Computed values

Calculations on the (100) surface of TaTiSi$_{2}$ (space group Cmmm) (7.1 Å film) with revPBE (remark: doubtful) yield a near-Fermi-level density of states (DOS, window half-width ≈ 0.2 eV) of 0.716 states/eV per atom. Calculations on NbRu2Al (space group P4/mmm) with AM05 yield a near-Fermi-level density of states (DOS, window half-width ≈ 0.2 eV) of 0.304 states/eV per atom and a ⟨v$_{F}$⟩ of 4.312 10⁵ m/s. Calculations on the (100) surface of Sc$_{3}$Pb (space group I4/mmm) (6.5 Å film) with BLYP yield a near-Fermi-level density of states (DOS, window half-width ≈ 0.2 eV) of 1.763 states/eV per atom. With GGA-PBE, we obtain for the (10-10) surface of LuY (space group R-3m) (4.0 Å film) a near-Fermi-level density of states (DOS, window half-width ≈ 0.2 eV) of 2.365 states/eV per atom.